{"compound": "Gd(SeO4)F", "space_group": "Pnma, #62", "method": "r2SCAN meta-GGA", "energy above hull (E_hull) [meV/atom]": 0.0, "cohesive energy [eV atom⁻¹]": 4.91, "density [g cm⁻³]": 5.11}